First-principles data

- monoclinic Ti5C4O in C2/m: DFT-r2SCAN resistivity times mean free path along worst axis 14.7 ×10⁻¹⁶ Ω m²
- orthorhombic SrMg5Al2 in Immm: DFT-r2SCAN plasma frequency 4.52 eV, rms Fermi velocity 7.24 ×10⁵ m/s, resistivity times mean free path 18.3 ×10⁻¹⁶ Ω m², lowest plasma frequency 4.48 eV, highest plasma frequency 4.57 eV, resistivity times mean free path along best axis 18.2 ×10⁻¹⁶ Ω m²